crystal & space group & system & functional & remark & result \\
\hline
TaNiTe$_{2}$ & Pmna & nanosheet, number of layers: 1 & rVV10 & - & formation energy per atom -0.20 eV atom⁻¹ \\
RhPt$_{2}$(001) surface & I4$_{1}$/amd & 5.8 Å slab & r2SCAN+rVV10 & doubtful: it includes the strain energy of another functional's geometry & surface energy per unit area 2.73 J m⁻² \\
Ba$_{4}$SrCaO$_{6}$ & C2/m & - & DFT (LDA) & - & formation energy per atom -3.08 eV atom⁻¹ \\
MgV$_{2}$O$_{4}$ & R3m & neutral vacancy on the Mg sublattice (v$_{Mg}$) (4-fold site), 28-site supercell & hybrid DFT (HSE06) & doubtful: the run may have ended in a false, metastable or unconverged electronic or spin state & D(E) averaged from about 0.4 eV below to about 0.4 eV above E$_{F}$ 0.137 states/eV per atom \\
KH$_{3}$Cu$_{2}$P$_{2}$O$_{8}$F$_{2}$ & C2/m & neutral vacancy on the H sublattice (V$_{H}$) (1-fold site), 36-site supercell & hybrid DFT (HSE06) & - & calculated HOMO-LUMO gap 0.630 eV; total magnetic moment per cell 3 Bohr magnetons; largest local spin magnetic moment μ$_{spin}$ 0.796 Bohr magnetons \\
Co$_{4}$Ni$_{3}$Ag & P$\bar{4}$m2 & - & DFT (PBEsol) & - & D(E) averaged from about 0.4 eV below to about 0.4 eV above E$_{F}$ 1.134 states/eV per atom; spin polarisation near the Fermi level -63.22 %; largest local spin magnetic moment μ$_{spin}$ 1.720 Bohr magnetons \\
γ-Sr$_{2}$GeSe$_{4}$ & - & I dopant on a Se site (I$_{Se}$) (3-fold site), 1/16 substitution & DFT (r2SCAN) & - & total magnetic moment per cell 1 Bohr magnetons; largest local spin magnetic moment μ$_{spin}$ 0.227 Bohr magnetons \\
NiCuIn$_{3}$ & P3m1 & - & optPBE-vdW & - & D(E) averaged from about 0.4 eV below to about 0.4 eV above E$_{F}$ 0.280 states/eV per atom \\
CuAu-type NbIr(101) surface & - & 6.9 Å slab & HISS & doubtful: the cells may differ in a second way, such as a distortion that only some of them made, so their differences needn't come from the stated change & D(E) averaged from about 0.2 eV below to about 0.2 eV above E$_{F}$ 0.552 states/eV per atom \\
Ba$_{3}$ScTi$_{2}$O$_{9}$ & P$\bar{3}$m1 & - & DFT (PBEsol) & - & length of lattice vector a 5.698 Å; lattice parameter c 6.985 Å \\
Pd$_{12}$AuIn$_{3}$ & P4/mmm & Pb dopant on an In site (Pb$_{In}$) (site 2 of 2), 1/6 substitution & DFT (r2SCAN) & - & substitution energy E$_{sub}$ 0.77 eV \\
C54 TiGe$_{2}$(001) surface & - & 10.9 Å slab & DFT (r2SCAN) & - & average nearest-neighbor distance ⟨d$_{NN}$⟩ 2.619 Å; slab thickness between the outermost nuclei 9.018 Å; minimum atomic pair distance r$_{min}$ 2.568 Å \\
Cu2Sb-type MnAlGe & P4/nmm & Ga substituting for Al, 1 in 8 & mBEEF & doubtful: it includes the strain energy of another functional's geometry & substitution energy E$_{sub}$ 0.34 eV \\
Hf$_{2}$ZrPd$_{4}$As$_{4}$ & I$\bar{4}$2m & - & MACE-MPA-0+D3(BJ) (machine-learned potential) & - & highest phonon frequency at q = 0 for the cell used in the calculation 249.6 cm^-1 \\
Ca$_{2}$AgGa$_{3}$Al$_{4}$ & C222 & Ge dopant on a Ga site (Ge$_{Ga}$) (4-fold site), 1/9 substitution & rMS-RPBEl & doubtful: it includes the strain energy of another functional's geometry & substitution energy E$_{sub}$ 0.13 eV \\
β-Nb$_{2}$C & P$\bar{3}$1m & La dopant on a Nb site (La$_{Nb}$), 1/18 substitution & PET-OMat-S (machine-learned potential) & - & substitution energy E$_{sub}$ 2.99 eV \\